Calculations on W3Se2Te4 in P3m1, no. 156 (+1.6% [1-100] uniaxial strain) with r2SCAN+rVV10 yield a calculated lowest direct bandgap of 0.353 eV.
With HSE06+D3, we obtain for 1T-platinum(IV) sulfide in P-3m1, no. 164 (biaxial ε∥ = +3%, (10-10) plane) a calculated lowest direct bandgap of 1.609 eV, a hole eff. mass (directional harmonic avg.) of 0.555 m₀, a strain energy of 11.52 meV/atom and an average in-plane stress (tensile positive) of 3.318 GPa.
With HSE06, we obtain for Ba3Ga2O6 in I4/mmm, no. 139 (at 20 GPa) a calculated lowest direct bandgap of 3.379 eV.
Calculations on tricalcium tungstate (Ca3WO6) in Fm-3m, no. 225 (at 3 GPa) with HSE03 yield a calculated lowest direct bandgap of 4.021 eV.
Calculations on C13H9BrN2O2S in P2_1/c, no. 14 with optPBE-vdW yield a calculated lowest direct bandgap of 1.774 eV.
Calculations on Ca5N2SeS in Cm with RS-DDH yield a calculated lowest direct bandgap of 2.419 eV.
Calculations on Mg2SnCdS4 in C2/m, no. 12 (in the unit cell of Mg2SnCdSe4) with B3LYP yield a calculated lowest direct bandgap of 2.820 eV.
With r2SCAN+D4, we obtain for C4H4N8O2 in P2_1/c, no. 14 (at 6 GPa) a calculated lowest direct bandgap of 2.296 eV.